DFT results

crystal  space group  case  method  remark  result
MnFeSn  Pnma  -  r2SCAN  -  E_form 0.06 eV/atom
monoclinic GaRuO₃  No. 14  -  r2SCAN  -  mass per unit volume 7.21 g/cm3; decomposition energy ΔEd (compound minus competing phases) 95 meV atom⁻¹; cohesive energy 5.02 eV/atom; total DOS at the Fermi energy 0.16 per eV per atom
CoCu2GeAs3  P-1  -  a learned potential, harmonic, on a structure that the potential relaxed and DFT didn't  -  lowest zone-center optical phonon frequency (MLIP, imaginary shown as negative) -11 cm-1; highest Γ-point phonon frequency without LO-TO splitting (machine-learning potential) 337 cm-1; lowest phonon frequency at cell-doubling wavevectors from a machine-learning potential (negative if imaginary) -33 cm-1; wavenumber of the largest imaginary mode from a machine-learned force field (written as negative, 0 if absent) -33 cm-1; highest phonon frequency from a machine-learned interatomic potential 338 cm-1
monoclinic Zn₄MoN₄  No. 4  -  r2SCAN  -  atomic volume 12.6 Å³/atom
Rh4(CO2)(CO3)4  P4/nmm  no spin  r²SCAN+rVV10  -  mass per unit volume 3.92 g/cm3; cohesive energy 5.51 eV/atom
orthorhombic Sr₉Sm₆Al₆Tc₄O₃₅  No. 71  -  r2SCAN  -  E_form -3.10 eV/atom
rhombohedral Ba₂SrCaV₂W₂O₁₂  No. 148  -  HSE06  -  mass per unit volume 6.97 g/cm3
AgHgGa3Sb4  P-43m  -  r²SCAN+rVV10  -  mass per unit volume 6.52 g/cm3; decomposition energy ΔEd (compound minus competing phases) 175 meV atom⁻¹; cohesive energy 2.65 eV/atom; total DOS at the Fermi energy 0.12 per eV per atom
monoclinic MgSiO₂(CO₃)  No. 4  -  r²SCAN+rVV10  -  mass per unit volume 2.89 g/cm3; decomposition energy ΔEd (compound minus competing phases) 47 meV atom⁻¹; cohesive energy 6.08 eV/atom
TiMn₂ Laves phase  -  -  r2SCAN  -  maximum phonon frequency ω_max at the Gamma point (no NAC) 373 cm-1
trigonal YIr₂O₆  No. 162  -  r2SCAN  -  largest local moment 0.63 μB; saturation magnetisation μ_0M_s 0.00 T; magnetic energy difference ΔE = E_other − EFM (lowest-energy other order) -9 meV per magnetic atom
Ti3N  P6322  -  the RPA on formation and cohesion (on r²SCAN's orbitals)  -  RPA cohesive energy 5.61 eV/atom
orthorhombic WNiBe (011)  No. 62  no spin  r2SCAN  -  surface energy 3.54 J m⁻²
hexagonal Sc₂MnAlBi  No. 187  -  r²SCAN+rVV10  -  E_form -0.44 eV/atom
cubic NaFeCr₄S₈  No. 216  -  HSE06  -  E_form -0.99 eV/atom
monoclinic Zn₂ZrTiTe₆  No. 6  no spin  r²SCAN+rVV10  -  E_form -0.72 eV/atom
Mn2SiO5  P-1  -  r²SCAN+U  -  E_form -2.36 eV/atom
hexagonal Co₂BeGe (112̄1)  No. 187  -  r2SCAN  -  surface energy 0.99 J m⁻²
Pd3B  Pnma  -  r²SCAN+DMFT at 600 K with a fixed double counting  -  magnetic-ion contribution to the states at the poorer edge of the DMFT gap (0 if there is no gap or a wide band sets it) 0.00 %
cubic Ti₂MnIn (100)  No. 225  -  r2SCAN  perhaps lowered by a distortion  surface energy 1.30 J m⁻²
CoGa2O5  C2/m  -  r²SCAN+U  -  mass per unit volume 5.55 g/cm3; decomposition energy ΔEd (compound minus competing phases) 65 meV atom⁻¹
orthorhombic Mg₃V₂O₅  No. 71  -  r²SCAN+U  -  mass per unit volume 4.40 g/cm3; decomposition energy ΔEd (compound minus competing phases) 5 meV atom⁻¹
monoclinic Cr₆C  No. 12  -  r2SCAN  -  E_form 0.13 eV/atom
monoclinic Sc₁₀Ti₁₃N₂₇  No. 8  -  r2SCAN  -  compression modulus 193 GPa